Computed values

Q: What does PBEsol on r2SCAN+rVV10 geometries give for perovskite NaTaO3 ((001) film at -3% biaxial strain, space group Pna21, pseudocubic axes a ≤ b) (remark: not checked against measurements)?
A: The average Born effective charge of Na along the a axis is 1.05 e, the mean Born charge of sodium in the b direction is 1.05 e, the mean Z*cc(Na) is 1.07 e, the average Born effective charge of Ta along the a axis is 8.13 e, the mean Born charge of tantalum in the b direction is 8.13 e and the mean Z*cc(Ta) is 7.86 e.

Q: What does PBEsol on r2SCAN+rVV10 geometries give for NaNbO3 crystallized in a perovskite lattice (stress-free, space group Cc, pseudocubic axes a ≤ b ≤ c) (remark: not checked against measurements; functionals give different space groups)?
A: The average Born effective charge of Na along the a axis is 1.10 e, the mean Born charge of sodium in the b direction is 1.10 e, the mean Z*cc(Na) is 1.10 e, the average Born effective charge of Nb along the a axis is 7.57 e, the mean Born charge of niobium in the b direction is 7.54 e and the mean Z*cc(Nb) is 7.54 e.